Calculated properties

When a tetragonal TaTiC2(110) slab (P4/mmm, No. 123) (6.6 Å film) is calculated with optB88-vdW, the density of states within about 0.2 eV of the Fermi level is 0.269 states/eV per atom.